Task: estimate the PBEsol on HSE06 geometries result for Mn on Ga's site in wurtzite GaN (P63mc) (charge +1, spin 3/2, about Cs symmetry).
Answer: net spin on all the Ga atoms 0.14 electrons, net spin on all the Mn atoms 2.70 electrons and net spin on all the N atoms 0.16 electrons

Q: What does r²SCAN on HSE06 geometries give for Os_Ga in monoclinic gallium oxide (charge +1, spin 1, on the Ga site with 6 O at a mean 2.00 Å, about Cs symmetry)?
A: The net spin on all the Ga atoms is 0.04 electrons, the net spin on all the O atoms is 0.52 electrons and the net spin on all the Os atoms is 1.44 electrons.